{"compound": "AlCo4CuSe8", "space_group": "F-43m", "method": "DFT-PBE", "lattice parameter a [Å]": 10.14, "ρ_calc [g/cm^3]": 6.108, "mean nearest-neighbour (NN) spacing [Å]": 2.396, "shortest Co–neighbor distance in the first coordination shell [Å]": 2.364, "distance from cobalt to the furthest atom in its first coordination sphere [Å]": 2.435}
{"compound": "TaHf6B7", "space_group": "C2/m", "method": "PET-OMat-S (machine-learned potential)", "V/N [Å³ per atom]": 14}
{"compound": "ilmenite-type SnMnO3", "method": "TPSS", "highest spin moment of any atom [μB]": 4.424}
{"compound": "AlIn2As3", "space_group": "C222", "method": "DFT-PBE", "hole eff. mass (directional harmonic avg.) [m_e]": 0.078}